Simulation summary

ordered Mg0.5Zn0.5InAsSe in Pm, #6 by hybrid DFT (HSE06) => energy relative to the composition-weighted average of ZnInAsSe and MgInAsSe in their R3m forms 2.775 meV atom⁻¹